First-principles data

Crystal & Symmetry & System & Method & Ionization potential [eV] \\
\hline
monoclinic AuTlI$_4$ & P2$_1$/c, monoclinic & 2D form, 2-layer stack & TPSS & 5.85 \\
(010)-oriented orthorhombic Sc$_4$AlN$_5$ surface & Immm, orthorhombic & 8.9 Å thick film & r²SCAN & 3.80 \\